Q: What does r2SCAN give for MnNaK2H6 [Fm-3m, #225]?
A: The largest atomic moment is 3.04 μB, the magnetisation is 0.34 T, the size of the spin polarisation at Fermi level is 100 % and the lead of parallel spins over the best other order is 31 meV per magnetic atom.

Task: estimate the r2SCAN result for Ba2LaTc2O6N [I4/mmm].
Answer: largest atomic moment 1.26 μB, magnetisation 0.00 T and lead of parallel spins over the best other order -237 meV per magnetic atom